{"compound": "BeAl2Ge2As4", "space_group": "No. 1", "method": "r2SCAN+rVV10", "net magnetic moment [μB per atom]": 0.00}
{"compound": "Al2VO4", "space_group": "P4122", "method": "HSE06", "largest atomic moment [μB]": 2.12, "magnetisation [T]": 0.00, "lead of parallel spins over the best other order [meV per magnetic atom]": -247}
{"compound": "In3Te4Br", "space_group": "No. 5", "method": "rev-vdW-DF2", "formation energy [eV per atom]": -0.32}
{"compound": "γ-Nb4N3", "space_group": "I4/mmm", "method": "r2SCAN", "formation energy [eV per atom]": -1.14}
{"compound": "Er(OH)Se", "space_group": "No. 11", "method": "r2SCAN+rVV10", "formation energy [eV per atom]": -2.23}
{"compound": "Sr2MgAlN3", "space_group": "No. 76", "method": "r2SCAN", "volume [Å³ per atom]": 14.9}
{"compound": "W2RuC", "space_group": "No. 187", "system": "non-spin-polarized", "method": "r2SCAN", "formation energy [eV per atom]": -0.01}
{"compound": "Nb2MnBe2Al", "space_group": "No. 63", "method": "r2SCAN", "density [g/cm³]": 5.83, "cohesive energy [eV/atom]": 4.79, "states at Fermi level [per eV per atom]": 0.671}
{"compound": "Sc3In3(NO3)2F16", "space_group": "P-1", "method": "r2SCAN", "volume [Å³ per atom]": 14.7}
{"compound": "CuVN2", "space_group": "I-42d", "method": "r2SCAN", "formation energy [eV per atom]": -0.55}
{"compound": "CuFeHf2O6", "space_group": "Pc", "method": "r2SCAN+U", "formation energy [eV per atom]": -2.78}
{"compound": "SnTeS4", "space_group": "No. 10", "method": "r2SCAN+rVV10", "formation energy [eV per atom]": -0.20}